Simulation summary

HSE03 gives a thin film exposing the (110) face of SnSe (t ≈ 8 Å, outermost Se atoms replaced with S) an ionization potential (IP) of 4.7 eV. r2SCAN+rVV10 gives a BaSrCa2Sb2O(100) slab (I4mm, No. 107) (film 4.8 angstroms in thickness) an ionization potential (IP) of 2.4 eV. HISS gives a MgLa2IrO6(010) slab (P21/c, No. 14) (film 11.2 angstroms in thickness) (remark: doubtful: this k-mesh is coarse for a metal) an ionization potential (IP) of 6.0 eV. DFT-PBEsol gives a HgTl2SnI4(010) slab (C2/m, No. 12) (film 11.6 angstroms in thickness) an ionization potential (IP) of 5.3 eV. r2SCAN+D3(BJ) predicts that an Ag2SnS2Se(100) slab (Cmc21, No. 36) (film 18.3 angstroms in thickness) has an ionization potential (IP) of 5.5 eV. DFT (r2SCAN) predicts that a NaNiO2(100) slab (Pmmn, No. 59) (film 4.2 angstroms in thickness) has an ionization potential (IP) of 4.3 eV. HSE06@PBE gives a MgHf2O5(001) slab (Cmcm, No. 63) (film 5.2 angstroms in thickness) an ionization potential (IP) of 6.7 eV. WC gives the (110) surface of GeSi2 (I41/amd) (8.3 Å film, hydrogen-capped) an ionization potential (IP) of 5.0 eV. r2SCAN+rVV10 gives a GeO2(010) slab (Pna21, No. 33) (film 14.3 angstroms in thickness) an ionization potential (IP) of 8.1 eV. DFT-PBEsol gives a MgGa2GeN4(100) slab (I-42m, No. 121) (film 11.4 angstroms in thickness) an ionization potential (IP) of 5.9 eV. r2SCAN+rVV10 gives a SrSbO2Cl(010) slab (P21/m, No. 11) (film 4.2 angstroms in thickness) an ionization potential (IP) of 5.9 eV. HSE06+D3 gives an isolated sheet of ordered Hf0.5Zr0.5Se1.5Te0.5 (C2/m, No. 12) (3L) an ionization potential (IP) of 5.6 eV. r2SCAN+rVV10 gives a K2CaSn2S4(010) slab (C2/m, No. 12) (film 8.1 angstroms in thickness) an ionization potential (IP) of 4.6 eV. DFT (LDA) gives an isolated sheet of ordered HfS0.5Se1.5 (Pmn21, No. 31) (1L) an ionization potential (IP) of 5.8 eV. r2SCAN+D3(BJ) gives an isolated sheet of PtNiS4 (P2/m, No. 10) (1L) an ionization potential (IP) of 6.4 eV. DFT (r2SCAN) predicts that the (010) surface of LaCu2F6 (C2/m) (8.1 Å film) has an ionization potential (IP) of 4.9 eV. r2SCAN+D4 gives a CsTlF2(001) slab (C2/m, No. 12) (film 10.8 angstroms in thickness) an ionization potential (IP) of 5.6 eV. DFT (r2SCAN) gives a Ba2SrS3(10-10) slab (P-3m1, No. 164) (film 15.2 angstroms in thickness) an ionization potential (IP) of 3.8 eV. DFT (r2SCAN) gives a HgZn2S3(010) slab (Fdd2, No. 43) (film 17.6 angstroms in thickness) an ionization potential (IP) of 6.1 eV. hybrid DFT (HSE06) predicts that the (110) surface of Bi2Ti2O7 (C2/m) (5.6 Å film) has an ionization potential (IP) of 7.5 eV. HISS+SOC gives an ordered Mg0.2Cd0.2Zn0.6Te(010) slab (Cm, No. 8) (film 4.4 angstroms in thickness) an ionization potential (IP) of 6.2 eV. MS1 predicts that a Pb2CdSTe2(11-20) slab (P-3m1, No. 164) (film 13.0 angstroms in thickness) (remark: doubtful: the cells may differ in a second way, such as a distortion that only some of them made, so their differences needn't come from the stated change) has an ionization potential (IP) of 4.8 eV. DFT (r2SCAN) predicts that a wurtzite-derived BeSiN2(100) slab (film 10.0 angstroms in thickness) has an ionization potential (IP) of 5.9 eV. MS1 predicts that a sheet of PtSSe (R-3m) (1 layer) (remark: doubtful) has an ionization potential (IP) of 5.7 eV.